First-principles data

r²SCAN+rVV10 gives C14H10MnN6Ni (space group C2/m) a ΔE_hull of 228 meV/atom, a cohesive energy of 5.24 eV atom⁻¹ and a density of 1.68 g cm⁻³.
r²SCAN predicts that the (100) face of rock-salt ThC (space group Fm-3m, cubic) (ThC-terminated, with ThC beneath) has a surface energy per unit area of 0.88 J m-2.
HSE gives the (211) surface of CaFe3Ti4O12 (space group Im-3) (ending in O over O and Fe2Ti2O2, from the bulk band edges) an ionization potential (IP) of 5.10 eV.
r²SCAN predicts that the (110) face of ordered Ba0.5Sr0.5CuO2 (space group Amm2, orthorhombic) (BaSrCu2O4-terminated, with BaSrCu2O4 beneath, from the bulk band edges) has an E_vac − E_CBM of 2.74 eV.
r²SCAN with HSE06 band edges predicts that the La_Sr defect in Sr(NO3)2 (space group Pa-3, cubic) (equilibrated with the crystal's decomposition phases) (remark: further charges may be stable) has a formation energy for E_F in the middle of the band gap of 1.46 eV.
r²SCAN+rVV10 with HSE06 band edges gives Eu on Bi's site in BiSb7Te12 (space group C2/m) (remark: further charges may be stable) a number of unpaired spins in charge state -1 of 7.
HSE predicts that the Br_Te defect in InGeTe3 (space group P-31m, trigonal) (remark: further charges may be stable) has a (-1/+1) CTL above the VBM of 0.98 eV and a (-1/+1) CTL below the CBM of 0.07 eV.
r²SCAN with HSE06 band edges predicts that the S_i defect in chalcopyrite AgGaS2 has a (0/+1) CTL above the VBM of 0.59 eV and a (0/+1) CTL below the CBM of 1.66 eV.
r²SCAN predicts that a dilute Zr solute in C54 TiSi2 (space group Fddd) (remark: it replaces Ti; with a chemical potential of -1.59 eV for the replaced atom) has an E_sol relative to the pure solute element of -1.22 eV.
PBE0 gives a Si_Hf-N_O pair in polar orthorhombic HfO2 (space group Pca21, orthorhombic) (remark: N_O–Si_Hf(+4) has rearranged away from the named sites) an E_b (N_O^{+3} + Si_Hf^{+1} -> (N_O-Si_Hf)^{+4}, positive means attraction) of 2.89 eV.
HSE predicts that the (100) face of CaLaAl3O7 (space group Cmm2, orthorhombic) (terminated by half a layer of O, with AlO beneath, from the bulk band edges) has an E_vac − E_CBM of 1.28 eV.
r²SCAN gives the (103) face of GdCo2Si2 (space group I4/mmm, tetragonal) (Co-terminated, with Si beneath) an isotropic surface stress f (tensile positive) of -0.4 N/m.
r²SCAN predicts that the (001) face of CaZn (space group Cmcm, orthorhombic) (CaZn-terminated, with CaZn beneath) has a surface energy per unit area of 0.77 J m-2.
r²SCAN+U predicts that the (101) face of BaMnO(BO3) (space group Pnma, orthorhombic) (terminated by O (out of BaO3), with B, Ba, BaO2 (out of BaO3) and O beneath) has an on-site magnetic moment μ of the outermost Mn atoms of 3.27 μB.
r²SCAN predicts that Ge_i diffusion in 3C-SiC (space group F-43m, cubic) (neutral) has a migration barrier for 3D percolation of 1.79 eV.
r²SCAN with HSE06 band edges gives the Mn_Rh defect in Rh2O3(II) (remark: further charges may be stable) a number of unpaired spins in charge state +1 of 3, a number of unpaired spins in charge state 0 of 4 and a number of unpaired spins in charge state -1 of 5.
r²SCAN+rVV10 gives a single tantalum impurity atom in stannite Cu2HgSnTe4 (remark: it replaces Sn) an E_sol at the solubility limit of 2.18 eV, a volume change of -5.9 Å³ per solute atom and a solute magnetic moment of 0.5 μB.
r²SCAN with HSE06 band edges gives the Tl_S defect in TlTaS3 (space group Pnma, orthorhombic) (4c site at fractional coordinates (0.31, 0.25, 0.5), growth optimized for forming this defect) (remark: further charges may be stable) a formation energy at the VBM for charge state +3 of -0.60 eV and a formation energy at the VBM for charge state +2 of 0.03 eV.
r²SCAN gives the (10-11) surface of Nb7S8 (space group P3m1) (ending in S over S and Nb3S and, on the other side, ending in 2 S over Nb) a mean surface energy γ of 0.87 J m-2 and an azimuthally averaged mean surface stress (tensile > 0) of 1.3 N/m.
r²SCAN+rVV10 with HSE06 band edges gives the Li_Cd defect in ordered Mg0.5Cd0.5Te (space group P-4m2, tetragonal) (remark: further charges may be stable) a (-1/0) CTL above the VBM of 0.36 eV and a (-1/0) CTL below the CBM of 2.01 eV.
r²SCAN+rVV10 with HSE06 band edges gives the Sb_i defect in ordered Ga0.75Al0.25Sb (space group P-43m, cubic) a (0/+1) CTL above the VBM of 0.40 eV, a (0/+1) CTL below the CBM of 0.66 eV, a (-1/0) CTL above the VBM of 0.64 eV and a (-1/0) CTL below the CBM of 0.42 eV.
r²SCAN gives a single tantalum impurity atom in Nb (space group Im-3m, cubic) (remark: it replaces Nb) an E_sol relative to the pure solute element of -0.01 eV, an E_sol at the solubility limit of 0.01 eV, a volume change of 0.0 Å³ per solute atom and a strongest impurity–vacancy binding energy (vacancy on a neighbouring site) of 0.01 eV.
r²SCAN gives the (101) face of BaHo2PdO5 (space group P4/mbm, tetragonal) (Ho-terminated, with O beneath) (remark: 4f levels left out) a computed E_g(surface) of 1.06 eV.
r²SCAN with HSE06 band edges predicts that the C_P defect in marcasite-type FeP2 (space group Pnnm, orthorhombic) (remark: further charges may be stable) has a full width at half maximum of the emission band at 300 K for hole capture at charge -1 of 0.26 eV.
r²SCAN with HSE06 band edges gives the Al_Zn defect in ordered Cd0.75Zn0.25S (space group P-43m, cubic) (under the most favorable growth conditions for the defect) a formation energy at the VBM for charge state +1 of -1.93 eV and a formation energy at the VBM for charge state 0 of 0.37 eV.
HSE gives the (10-110) surface of TlTbS2 (space group R-3m) (ending in S over TlTb, from the bulk band edges) (remark: 4f levels left out) an ionization potential (IP) of 4.92 eV.
r²SCAN+U predicts that the (100) surface of Cu2Mn3O8 (space group C2/m) (ending in Cu over 2 O, from the bulk band edges) has an E_vac − E_CBM of 5.57 eV.
r²SCAN gives orthorhombic perovskite ZnGeO3 a closest Ge–O contact distance of 1.87 Å and a closest Zn–O contact distance of 2.01 Å.
r²SCAN predicts that the (010) face of Y2CoB10 (space group Pbam, orthorhombic) (B-terminated, with Co beneath) has a WF of 4.61 eV.
r²SCAN predicts that a Ta_Zr-C_O pair in monoclinic ZrO2 (space group P21/c, monoclinic) has a ΔE relative to the closest pair (lowest found, q = -1, d = 3.88 Å) of 0.69 eV, a ΔE relative to the closest pair (lowest found, q = -1, d = 4.05 Å) of 0.70 eV, a ΔE relative to the closest pair (lowest found, q = -1, d = 4.27 Å) of 0.69 eV, a ΔE relative to the closest pair (lowest found, q = -1, d = 4.4 Å) of 0.73 eV, a ΔE relative to the closest pair (lowest found, q = -1, d = 4.47 Å) of 0.68 eV and a ΔE relative to the closest pair (lowest found, q = -1, d = 4.52 Å) of 0.58 eV.
r²SCAN with HSE06 band edges predicts that As on S's site in Ag3Cu3P2S8 (space group P1) (site 1a at 0.86 0.82 0.28) (remark: further charges may be stable) has a (-1/0) CTL above the VBM of 1.07 eV and a (-1/0) CTL below the CBM of 1.26 eV.
r²SCAN+rVV10 predicts that the (10-1) surface of TcSbO2F8 (space group P21/c) (ending in O (out of OF2) over O, F (out of OF2), Tc (out of TcF), 2 F, F, 2 F, F (out of TcF), OF (out of OF2), Sb, O, Sb, 2 F (out of OF2) and TcF) has a bulk CBM minus lowest unoccupied surface-state energy of 0.67 eV and an isotropic surface stress f (tensile positive) of 0.0 N/m.